Computed values

Ba2O8SrV2 (R-3m) by GGA-PBE -> magnetization M 0.00 μ_B/atom
ClMn2N (Pna2_1) by r2SCAN+rVV10 -> maximum local moment m_max 3.61 μB, spontaneous magnetization 0.00 T, energy advantage of parallel spin alignment over the best alternative arrangement -331 meV per magnetic atom
YNi2Sn2 (P4/nmm) by r²SCAN -> magnetization M 0.00 μ_B/atom
LiSbYb (P-62m) by r²SCAN -> ρ_calc 6.91 g/cm³, E_compound − E_competing phases -68 meV atom⁻¹, cohesive energy per atom 3.11 eV atom⁻¹, electronic density of states at the Fermi level N(EF) 0.18 per eV per atom
FMnNiO4P (C2/c) by PBE+U -> mean atomic volume 12.2 Å³ per atom
BiRbTe2 (R-3m) by GGA-PBE -> calculated direct gap Eg^dir 1.19 eV
Br3F3K2Pd (R3m) by r²SCAN -> r2SCAN high-frequency relative permittivity 3.23
CoO6OsTa (P4_2nm) by r²SCAN -> magnetization M 0.00 μ_B/atom